Computed values

According to AM05, ordered Ga0.25Al0.75P0.5As0.5 in R3m has a formation energy of -0.44 eV/atom.
At the DFT-PBE level, SnAgNi2 in Fm-3m (+2.4% biaxial strain in the (111) plane, other dimensions held) shows a mean distance to the nearest neighbour of 2.673 Å, a shortest distance from Sn to its first shell of neighbours of 2.665 Å and a longest distance from Sn to its first shell of neighbours of 2.744 Å.